Simulation summary

* interstitial F near the interface of amorphous Al2O3 on amorphous InGaZn4O7, 0.3 Å into the amorphous Al2O3 from interface 1, bonded to 2 Al at charge +3, bonded to 1 Al + 1 Zn at charge -1: HSE (remark: one site in one model; the glass itself may hold the carrier; includes a wider rearrangement of the stack; involves a charge at which the stack's own anions bond to each other; the defect moves or rebonds away from this site; not converged with the cell's size; its depth differs with its charge; this method missed its lab check) transition level above valence band of amorphous InGaZn4O7 (+3/-1) 0.94 eV, transition level below conduction band of amorphous InGaZn4O7 (+3/-1) 1.53 eV, transition level above valence band of amorphous Al2O3 (+3/-1) 0.81 eV, transition level below conduction band of amorphous Al2O3 (+3/-1) 4.63 eV
* interstitial-type O defect near the boundary of non-crystalline HfO₂ on non-crystalline InGaZn₄O₇, 0.1 Å deep in the amorphous HfO₂ measured from interface #2, number of bonds: 1 to O for charge +2 e, 2 to Hf and 1 to In for charge -2 e: HISS (remark: one site in one model; a metastable level in HSE06; the defect moves or rebonds away from this site; not converged with the cell's size; its depth differs with its charge; the same calculation in HSE06 missed its lab check) transition level above valence band of amorphous InGaZn4O7 (-1/-2) 1.28 eV